Interstitial H in LaMg2NbN4 in Pmn21 (in the growth that favours it most) was studied in r2SCAN with HSE06 band edges, where its energy of defect formation with the Fermi level at the gap centre equals 0.86 eV. Within r2SCAN with HSE06 band edges, neodymium substituting for yttrium in Ag5 S6 Sr2 Y1 in #12 (at the chemical potential limit most favorable to the defect) is found to have an energy of defect formation with the Fermi level at the gap centre of -0.08 eV. Ba vacancy in BaPdS2 in Cmcm (in the growth that favours it most) was studied in r2SCAN+rVV10 with HSE06 band edges, where its energy of defect formation with the Fermi level at the gap centre equals 1.98 eV. Within r2SCAN with HSE06 band edges, a boron-site vacancy in kotoite (magnesium orthoborate) (at the chemical potential limit most favorable to the defect) (remark: further charges may be stable) is found to have an energy of defect formation with the Fermi level at the gap centre of 3.08 eV. Interstitial H in rock-salt PbTe in Fm-3m (in the growth that favours it most) was studied in r2SCAN+rVV10 with HSE06 band edges, where its energy of defect formation with the Fermi level at the gap centre equals 1.80 eV. Within r2SCAN with HSE06 band edges, an aluminum antisite on the calcium site in grossular (Ca3Al2Si3O12) (at the chemical potential limit most favorable to the defect) is found to have an energy of defect formation with the Fermi level at the gap centre of 1.06 eV. A germanium antisite on the zinc site in wurtzite-stannite copper zinc germanium sulfide (at the chemical potential limit most favorable to the defect) was studied in r2SCAN with HSE06 band edges (remark: further charges may be stable), where its energy of defect formation with the Fermi level at the gap centre equals 1.01 eV. Within r2SCAN with HSE06 band edges, chlorine substituting for selenium in ruthenium diselenide in #205 (at the chemical potential limit most favorable to the defect) is found to have an energy of defect formation with the Fermi level at the gap centre of 0.57 eV. A lithium-site vacancy in Cu1 Li1 O1 in #139 (at the chemical potential limit most favorable to the defect) was studied in r2SCAN with HSE06 band edges, where its energy of defect formation with the Fermi level at the gap centre equals 0.47 eV. Interstitial H in ZnGa2Se4 in P-42m (in the growth that favours it most) was studied in r2SCAN with HSE06 band edges, where its energy of defect formation with the Fermi level at the gap centre equals 1.33 eV. Interstitial Se in Cu3PSe4 in Pmn21 (in the growth that favours it most) was studied in r2SCAN with HSE06 band edges (remark: further charges may be stable), where its energy of defect formation with the Fermi level at the gap centre equals 1.88 eV. Within r2SCAN with HSE06 band edges, In on Ge's site in GeSi7 in P-43m (in the growth that favours it most) is found to have an energy of defect formation with the Fermi level at the gap centre of 1.33 eV. Within r2SCAN+rVV10 with HSE06 band edges, Se vacancy in AgMg2InSe4 in Cm (site 2a at 0.41 0 0.78, in the growth that favours it most) (remark: further charges may be stable) is found to have an energy of defect formation with the Fermi level at the gap centre of 1.06 eV. Bi on Pb's site in NaPbB5O9 in P21/c (in the growth that favours it most) was studied in r2SCAN with HSE06 band edges (remark: further charges may be stable), where its energy of defect formation with the Fermi level at the gap centre equals 0.52 eV. Within r2SCAN with HSE06 band edges, an oxygen-site vacancy in Al2 Ca1 F2 O8 Sr5 in #42 (8c site at fractional coordinates (0, 0.15, 0.48), growth optimized for forming this defect) (remark: further charges may be stable) is found to have an energy of defect formation with the Fermi level at the gap centre of 0.47 eV. Within r2SCAN with HSE06 band edges, a copper antisite on the scandium site in 3R-copper scandium oxide (at the chemical potential limit most favorable to the defect) (remark: further charges may be stable) is found to have an energy of defect formation with the Fermi level at the gap centre of 0.04 eV.